Crystal, Case, Method, Result
gaseous SrI⁻, "singlet, anion of: strontium monoiodide", ωB97X-D3(BJ), Sr–I distance 2.965 Å
gaseous SrI2, name: strontium diiodide, ωB97X-D3(BJ), distance between the central Sr atom and a coordinating I atom 2.926 Å; angle between two Sr–I bonds 179 degrees